DFT results

Task: estimate the r2SCAN+rVV10 result for the reaction AlMe3 → C3H8Al* + H* (by C-H scission; AlMe3 = trimethylaluminium) at a full inhibitor layer of butanethiol (bound by BuSH → C4H9S* + ½ H2; 5.7 per nm²) on bare Ru(0001) (1.57 nm² cell) (remark: other bonds change too; the inhibitors move aside, over an unknown barrier).
Answer: Bader charge of the reacting C atom at the transition state -0.32 e and Bader charge of the reacting H atom at the transition state -0.16 e